Q: What does rev-vdW-DF2//r2SCAN+rVV10 give for the reaction B-O-H* + InMe3 → B-O-InMe2* + CH4 (next cycle's ligand exchange; following O-H* + BCl3 → O-BCl2* + HCl and then O-BCl2* + H2O → O-BCl(OH)* + HCl and then O-BCl(OH)* + H2O → O-B(OH)2* + HCl; the grafted B is bonded to one O of the surface) on α-cristobalite SiO2(101) with a single-silanol surface concentration of 4.9 × 10¹⁴ cm⁻² (1.63 nm² surface cell) (remark: r2SCAN+rVV10 missed its lab check on barriers; other bonds change too)?
A: The Ea,rev (from adsorbed products) is 1.51 eV.

Q: What does HSE06-D3(BJ)//r2SCAN+rVV10 give for the etch step F(g) → F (on the site's own Si), with the surface's Ge-Si (the named bond) parted (the first reaction of F• near the Si-Ge back bond of (*Ge)2(*SiF)SiF; Ge in place of two of the site's Si neighbours) on Si(100)-(2×1), with one F on each dimer atom (1.18 nm² cell) (remark: this method missed its lab check on barriers; a barrierless path may exist; a lower path may exist; another bond may react more easily; its electronic state is in doubt; semilocal DFT tends to lower or remove radicals' barriers; the etchant has already bound at the start; the path was followed in a higher electronic state; the saddle covers only part of the step; the saddle may be that of another motion)?
A: The reverse activation energy is 1.49 eV.